tetragonal InAl8 (I4/mmm), In_Al^{×} (next to 11 Al and 1 In), 27 atoms/cell; WC (remark: doubtful); density of states N(E) averaged over approximately EF ± 0.4 eV 0.437 states/eV per atom
tetragonal Ta2WAl (P4/mmm), (110) slab, d_slab = 9.4 Å; HSE06 (remark: doubtful: it includes the strain energy of another functional's geometry); γ_surf 2.4 J m-2
trigonal MgZn5Se2Te4 (P3m1), Se_i^{×}, 36 atoms/cell; r²SCAN; computed largest spacing between adjacent energy levels near the Fermi level 0.774 eV; computed electronic gap between occupied and empty levels 0.774 eV
SmRu3B2 (P6/mmm); PBEsol; density of states N(E) averaged over approximately EF ± 0.4 eV 1.639 states/eV per atom; spin polarisation in the vicinity of the Fermi level 61.55 %; highest spin moment of any atom 5.387 Bohr magnetons